First-principles data

With PET-OMAD-S (machine-learned potential), we obtain for ZnHgV₂O₇ in C2, no. 5 a mixing enthalpy with respect to C2/m Zn₂V₂O₇ and C2/m Hg₂V₂O₇ of -2.960 meV per atom.